Al(001) bonded to matlockite-type LaOCl(001) was studied in r²SCAN+rVV10 (remark: this method failed a lab check: a work of adhesion's change between two substrates), where its work of separation equals 0.26 J/m², its work of adhesion (at most twice the metal's surface energy) equals 0.26 J/m² and its contact angle equals 142 degrees.

the a-Al0.9Si0.1O1.55/GaAs interface was studied in r²SCAN with hybrid band edges (remark: a learned potential made the glass; this method failed its lab check), where its electron barrier equals 2.33 eV and its hole barrier equals 3.939 eV.

HfC on H-terminated diamond(001) was studied in r2SCAN, where its interface energy equals 1.91 J/m².

P42/nmc HgI2(001) on Fm-3m PbSe(100) was studied in r²SCAN+rVV10 with HSE06 band edges, where its valence offset (film less substrate) equals -1.63 eV.

an Ia-3 La2O3(110)/Im-3m W(110) stack was studied in r²SCAN+rVV10 (remark: carriers leaked into the film; an idealized interface; this method failed its lab check), where its inverse interface capacitance with relaxed ions equals -0.6 m²/F and its added equivalent oxide thickness with relaxed ions equals -0.2 Å.

Within r²SCAN+rVV10 with HSE06 band edges, F-43m ZnS(110) on F-43m AlP(110) is found to have a valence offset (film less substrate) of -0.64 eV and a conduction offset (film less substrate) of 0.50 eV.

P6/mmm BaAg5(0001) on R-3m B(10-11) was studied in r²SCAN+rVV10, where its shortest distance across equals 2.28 Å.

NiSi2(110)/BiOCl monolayer was studied in r²SCAN+rVV10 with HSE06 band edges (remark: this method failed a lab check: a barrier's change between two contacts, against spectra), where its hole barrier equals 3.603 eV.

Within r²SCAN+rVV10, a Fm-3m TaN(100)/P4_2/nmc ZrO2(001) stack is found to have a shortest distance across of 2.06 Å and an interface dipole of -1.19 eV.

a P6_3/mcm Zr5Si3(0001)/R-3m GaGeTe(0001) stack was studied in r²SCAN+rVV10, where its shortest distance across equals 2.82 Å and its interface dipole equals -1.78 eV.

the PdCu–SiGe(110) interface was studied in r²SCAN with HSE06 band edges (remark: this method failed its lab check), where its electron barrier equals 0.76 eV and its hole barrier equals 0.27 eV.

Within r2SCAN, Cu in an interfacial interstitial site of the Si0.5Ge0.5/Ge(001) heterostructure (1.55×10¹⁴ cm⁻²) (remark: another sort of site lies lower; the alloy is an ordered stand-in) is found to have a segregation energy (from the interior of Ge) of -0.39 eV, a segregation energy (from the interior of Si0.5Ge0.5) of 0.02 eV and a partition energy (inside Si0.5Ge0.5 less inside Ge) of -0.40 eV.

Within r²SCAN with HSE06 band edges, WB2 on 6H-SiC(000-1) (remark: this method failed its lab check) is found to have an electron barrier of 0.18 eV and a hole barrier of 2.72 eV.

the InGaP (In fraction 0.5625)–Al0.25Ga0.75As0.5P0.5 heterointerface, strained to GaAs (001) was studied in HSE06 + spin-orbit coupling, where its electron barrier from the first layer into the second equals 0.112 eV, its hole barrier from the first layer into the second equals -0.139 eV, its computed first layer's gap equals 1.835 eV and its computed second layer's gap equals 1.807 eV.

Within r²SCAN with HSE06 band edges, the Cd3Ta/a-ZrO2 interface (remark: a learned potential made the glass; doubtful) is found to have a hole barrier of 4.041 eV.

Within r²SCAN+rVV10, Hf(0001) on ZnGa2O4(001) (spinel structure) (remark: the interface didn't stay intact; this method failed its lab check) is found to have a work of separation of 3.00 J/m², a work of adhesion (at most twice the metal's surface energy) of 3.00 J/m² and a contact angle of 67 degrees.

Within r²SCAN with HSE06 band edges, the ErSi–AlSb(110) interface (remark: this method failed a lab check: a barrier's change between two contacts on one III–V crystal; this method failed a lab check: a barrier's change between two nitrides or other such compounds on Si or Ge; 4f levels left out) is found to have an electron barrier of 0.81 eV and a hole barrier of 0.76 eV.

WC on Ge(001) was studied in r2SCAN, where its interface energy equals 2.51 J/m².

Within r²SCAN with HSE06 band edges, the crystalline OsW/a-Al2O3 interface, with 7 interfacial O atoms per nm² (remark: a learned potential made the glass; doubtful) is found to have a hole barrier of 3.147 eV.

Within r²SCAN+rVV10 with HSE06 band edges, P6_3/mmc C(0001) on a R-3m CuRhO2(01-12) substrate (remark: this method failed a lab check: a barrier's change between two metals on one substrate) is found to have an electron barrier of 1.17 eV and a hole barrier of 1.12 eV.

Within r²SCAN+rVV10, epitaxial SrZrO3 on Ge(001), with 4 added O atoms (remark: it rests on a soft mode; an idealized interface; not checked against measurements) is found to have an inverse interface capacitance with relaxed ions of 8.6 m²/F and an added equivalent oxide thickness with relaxed ions of 3.0 Å.

Within r²SCAN+rVV10 with HSE06 band edges, a R-3m CdCN2(01-12)/I4/mmm Na4OI2(001) heterostructure is found to have a valence offset (film less substrate) of -0.38 eV and a conduction offset (film less substrate) of -0.51 eV.

Within r²SCAN+rVV10 with HSE06 band edges, Pnma TiSi(001) on a F-43m BeTe(110) substrate (remark: this method failed a lab check: a barrier's change between two metals on one substrate) is found to have an electron barrier of 1.34 eV and a hole barrier of 1.04 eV.

Within r²SCAN+rVV10, a Pm-3m NbIr3(110)/R-3c LaAlO3(10-14) stack (remark: this method failed a lab check: work of separation) is found to have a work of separation of 2.51 J/m².

Tl(0001)/WSe2 monolayer was studied in r²SCAN+rVV10 with HSE06 band edges (remark: this method failed a lab check: a barrier's change between two contacts, against spectra), where its electron barrier equals 0.397 eV and its hole barrier equals 1.352 eV.

a P6_3/mmc Co(0001)/P-3m1 La2O3(0001) stack was studied in r²SCAN+rVV10 (remark: this method failed a lab check: work of separation), where its work of separation equals 1.36 J/m².

a F-43m InP(100)/I-42d CdSnAs2(100) heterostructure, coincidence cell 3 was studied in r²SCAN+rVV10 with HSE06 band edges (remark: not checked against measurements), where its valence offset (film less substrate) equals -0.51 eV and its conduction offset (film less substrate) equals 0.68 eV.

Within r²SCAN+rVV10, Im-3m Nb(110) on R-3m Ba3As2O8(01-12) (remark: this method failed a lab check: work of separation) is found to have a work of separation of 1.07 J/m².

Within r²SCAN+rVV10 with HSE06 band edges, P63/mmc Co(0001) on F-43m AlSb(110) (remark: this method failed a lab check: a barrier's change between two metals on one substrate) is found to have an electron barrier of 0.93 eV and a hole barrier of 0.63 eV.

Within a dielectric-dependent hybrid + spin-orbit coupling, the LaSc0.25Lu0.75O3–LaAl0.25In0.75O3 heterointerface, strained to LaSc0.25Lu0.75O3 (001) (remark: this method failed a lab check: barrier for electrons) is found to have an electron barrier from the first layer into the second of -1.477 eV.

the largely disordered Pb3Ni/a-HfSiO4 interface, with 7 interfacial O atoms per nm² was studied in r2SCAN (remark: a learned potential made the glass; this method failed its lab check), where its effective work function equals 4.422 eV.

Within r²SCAN+rVV10, Nb(110) on MoB(112) (α-MoB structure) is found to have a spacing of 1.83 Å.